DFT results

* free-standing ZrO2 slab (parent phase: antipolar orthorhombic Pbca, orientation: (201), cation layers: 3), indices defined for lattice constants 10.1, 5.3, 5.1 Å, nothing adsorbed: PBEsol on r2SCAN+rVV10 geometries (remark: not checked against measurements; the film left that phase as it relaxed, and what it became depends on the search) excess energy per surface area (mean of both faces, relative to the crystal) 1.301 J/m², energy relative to the bulk monoclinic (P21/c) phase 1060.5 meV per cation, magnitude of the difference between its faces' vacuum levels 0.00 eV
* Pbcn Hf0.5Zr0.5O2 (111) slab in vacuum (2 cation layers), Miller indices referred to a 4.9 × 5.7 × 5.2 Å cell, alternating Hf and Zr planes, clean surface: one-shot HSE06 on r2SCAN+rVV10 orbitals and geometries (remark: not checked against measurements; the film left that phase as it relaxed, and what it became depends on the search) excess energy per surface area (mean of both faces, relative to the crystal) 1.212 J/m², energy relative to the bulk monoclinic (P21/c) phase 996.7 meV per cation
* a free-standing (001) film of 2 cation layers cut from polar orthorhombic (Pca21) HfO2, polar axis c, in-plane lattice relaxed, with areas as cut, bare, faces named by its polarization as cut: PBEsol on r2SCAN+rVV10 geometries (remark: not checked against measurements; the film left that phase as it relaxed, and what it became depends on the search) excess energy per surface area (mean of both faces, relative to the crystal) 0.781 J/m², energy relative to the bulk monoclinic (P21/c) phase 699.0 meV per cation, vacuum level at the polarization's positive face minus that at its negative face 0.00 eV